Computed values

Formula, Symmetry, Case, Theory, Remark, Result
hydroxylated monoclinic ZrO2(-111) with 4.5 bridging OH nm⁻², -, "reaction HfCp(OMe)3 → Hf(C5H5)(OMe)2* + OMe* (with one of the surface's OH pulled off it and onto the Hf; HfCp(OMe)3 = (cyclopentadienyl)trimethoxohafnium), lateral cell area: 1.33 nm²", optB88-vdW//r²SCAN+rVV10, r2SCAN+rVV10 missed its lab check on barriers, energy of the transition state with respect to the separated reactants -2.16 eV
a-InGaZnO (In:Ga:Zn = 3:1:2), -, "In atom (with a share of the trapped electrons; neighbours O at 2.10, 2.19, 2.22 and 2.34 Å; nearest metal In at 2.81 Å; 3.29 Å from the defect) at interstitial H (charge -1; as a hydroxyl; nearest metals In at 2.6 Å, In at 2.7 Å, In at 3.0 Å, In at 3.0 Å and In at 3.1 Å)", r²SCAN ΔSCF, "not checked against measurements; a learned potential made the glass; the structure isn't a minimum in HSE06; it may ionize in a larger cell; metals trap two of the electrons, and in HSE06 such forms are almost never as stable as charge +1; includes a lasting rearrangement of the glass; without the cell's charged background, about 0.2 eV higher per unit of positive charge", In 3d core-level binding energy shift relative to the In average in the defect-free film -0.73 eV
bilayer of WSSe (S-W-Se from the bottom) on MoSSe (Se-Mo-S from the bottom) in AbA CaC stacking, -, "stacking listed bottom to top, anions in uppercase, layers strained to a common in-plane lattice constant", optB86b-vdW, not checked against measurements, potential step ΔV (upper minus lower vacuum) 87.4 mV; ω_shear (rigid layers) 18.3 cm^-1; interlayer breathing frequency ω_LB in the rigid-layer model 30.4 cm^-1
amorphous Ta2O5 with 4.7 OH per nm², -, "dichlorobis(cyclopentadienyl)hafnium adsorbed, 1.27 nm² cell", rev-vdW-DF2//r²SCAN+rVV10, not checked against measurements; one patch of a glass that a learned potential made; the slab has a lower form, "adsorption energy for molecular (undissociated) adsorption, negative if favourable -1.27 eV"
reaction cyclo[C(C(C)2)CCC(CH3)(O)CHCH]* → cyclo[C(CC)CCC(CH3)(O)CHCH]* + C* on Ru(10-11), -, -, harmonic transition-state theory on r²SCAN+rVV10//rev-vdW-DF2, the same calculation in rev-vdW-DF2 missed its lab check on barriers, "decadic logarithm of the forward rate coefficient in s⁻¹ at 200 °C 6.3; decadic logarithm of the forward rate coefficient in s⁻¹ at 300 °C 7.6; decadic logarithm of the forward rate coefficient in s⁻¹ at 400 °C 8.5; log10 of the site-normalized backward rate constant in s⁻¹ at unit coverages, 300 °C -0.8"
CF3⁻ + MoF5 fragmentation channel in DEA to gaseous Mo(CF3)F5, -, -, B2GP-PLYP-D3(BJ)//ωB97X-D3(BJ), not checked against measurements, reaction threshold energy from thermochemistry at 0 K -0.75 eV
gas-phase proton-transfer reaction ZrCl4 + HI → ZrCl3I + HCl, -, -, r²SCAN-D4//ωB97X-D3(BJ), the same calculation in ωB97M-V missed its lab check on activation energies, activation enthalpy ΔH‡ at 298 K for the singlet pathway from isolated reactants 19.7 kJ/mol
"short-circuited metal-insulator-metal stack (metal: Pt(111), insulator: wurtzite Al0.67Sc0.33N(0001))", -, "8 cation planes thick, ordered alloy with zigzag chains of the rarer cation, fcc Pt strained to fit the film, abrupt single-domain model, with 1/3 H added for each outermost cation at its top interface, polarized toward the top interface, planes counted from the interface that the polarization points away from", r²SCAN+rVV10, not checked against measurements, DOS at the Fermi level in cation layer 7 0.0054 per eV per cation; DOS at the Fermi level in cation layer 8 0.015 per eV per cation
tetragonal (P42/nmc) HfO2 with Er on 6.25% of the cation sites and compensating vacancies on 1.56% of the O sites, -, "clamped to the polar phase's (111) plane at +2% biaxial strain, in its own lowest orientation, one quasi-random Hf30Er2O63 cell", PBEsol, "not checked against measurements; the tetragonal cell is distorted, and is tetragonal only on average; 4f levels left out", calculated band gap (counting any defect levels) 4.27 eV
TiN(001)/a-HfO2/TiN(001) (+5.2 O/nm²), -, added Al atom (bonded to 2 O at 1.77 to 1.81 Å and 2 N at 1.86 to 1.90 Å; 0.9 Å outside the electrode's outer plane) at Al on Ti's site (0.9 Å outside the electrode's outer plane) in a stack, r²SCAN, "one small model of the interface; the stack has a lower, rebuilt form; includes a wider rearrangement of the stack; atoms move off their sites", ground-state Bader charge of Al 2.54 e
AbA BcB-stacked MoS2 bilayer at 0° twist, -, "ε_biaxial = -2%, registry given bottom first, anions in caps", rev-vdW-DF2, not checked against measurements, absolute VBM position (referenced to the vacuum above) -5.896 eV; CB edge position vs. top vacuum level -4.501 eV
B2 YAu, Pm-3m, r2SCAN-relaxed structure, r²SCAN with spin–orbit coupling + Boltzmann transport with a constant mean free path, not checked against measurements, "relative resistivity change in a transverse magnetic field (orbital effect, averaged over three axes, B times mean free path of 100 T nm) 0.37 %; relative resistivity change in a transverse magnetic field (orbital effect, averaged over three axes, B times mean free path of 1000 T nm) 15 %; longitudinal orbital magnetoresistance Δρ/ρ at Bℓ = 100 T nm, averaged over three axes 0.091 %; longitudinal orbital magnetoresistance Δρ/ρ at Bℓ = 1000 T nm, averaged over three axes 2.5 %"